Al3Cu2NiZrSc2 (Amm2), +0.75% equibiaxial strain in (100)
functional: r2SCAN+rVV10
volume: 16.2 Å³ per atom

Sc3Ge4 (Cmcm)
functional: r²SCAN
lattice constant a: 3.839 Å
lattice constant b: 10.14 Å
lattice constant c: 13.66 Å
density: 5.312 g/cm³
mean distance to the nearest neighbour: 2.679 Å

Al2NiCo2Ti (Amm2)
functional: MS-B86bl
density of states within about 0.2 eV of the Fermi level: 0.689 states/eV per atom

Zr2Sc4FeAs2 (Amm2)
functional: HSE06
computed band gap: 0.00 eV